DFT results

Formula	Symmetry	Method	Result
Sc₂Au₂Sn	P4/mbm, No. 127	DFT (r2SCAN)	field gradient Vzz (Sc) 3.21 ×10²¹ V/m²; field gradient's asymmetry (Sc) 0.93; quadrupole coupling size (Sc) 17.1 MHz; highest NQR line (Sc) 3.32 MHz; field gradient Vzz (Sn) 4.30 ×10²¹ V/m²; field gradient's asymmetry (Sn) 0.00
Sr₃Pd₂Bi₃	Cmcm, No. 63	r2SCAN+rVV10	field gradient Vzz (Pd) 4.65 ×10²¹ V/m²; field gradient's asymmetry (Pd) 0.72; quadrupole coupling size (Pd) 74.1 MHz; highest NQR line (Pd) 20.5 MHz
MgPd₂CuH	P4/mmm, No. 123	DFT (r2SCAN)	field gradient Vzz (Mg) -0.50 ×10²¹ V/m²; field gradient's asymmetry (Mg) 0.00; quadrupole coupling size (Mg) 2.39 MHz; highest NQR line (Mg) 0.718 MHz; field gradient Vzz (Pd) 4.12 ×10²¹ V/m²; field gradient's asymmetry (Pd) 0.05
TlGaSiO₄	P6₃, No. 173	DFT (r2SCAN)	field gradient Vzz (Tl) -3.76 ×10²¹ V/m²; field gradient's asymmetry (Tl) 0.00; field gradient Vzz (Ga) 1.60 ×10²¹ V/m²; field gradient's asymmetry (Ga) 0.00; quadrupole coupling size (Ga) 6.63 MHz; highest NQR line (Ga) 3.32 MHz
Mg₃CrTa₃N₈	R3̄m, No. 166	DFT (r2SCAN)	field gradient Vzz (Mg) -0.16 ×10²¹ V/m²; field gradient's asymmetry (Mg) 0.38; quadrupole coupling size (Mg) 0.771 MHz; highest NQR line (Mg) 0.225 MHz; field gradient Vzz (Cr) -2.05 ×10²¹ V/m²; field gradient's asymmetry (Cr) 0.07
Sr2YIrO6	P21/c	DFT (r2SCAN)	field gradient Vzz (Sr) -4.16 ×10²¹ V/m²; field gradient's asymmetry (Sr) 0.59; quadrupole coupling size (Sr) 30.7 MHz; highest NQR line (Sr) 4.97 MHz; field gradient Vzz (Y) 0.80 ×10²¹ V/m²; field gradient's asymmetry (Y) 0.77
Zr₃Ni₂Ru	P4/mmm, No. 123	DFT (r2SCAN)	field gradient Vzz (Ni) -0.49 ×10²¹ V/m²; field gradient's asymmetry (Ni) 0.00; quadrupole coupling size (Ni) 1.90 MHz; highest NQR line (Ni) 0.951 MHz; field gradient Vzz (Ru) 0.41 ×10²¹ V/m²; field gradient's asymmetry (Ru) 0.00
Li₅ScSn₆	P2/m, No. 10	DFT (r2SCAN)	field gradient Vzz (Sc) -0.30 ×10²¹ V/m²; field gradient's asymmetry (Sc) 0.34; quadrupole coupling size (Sc) 1.58 MHz; highest NQR line (Sc) 0.335 MHz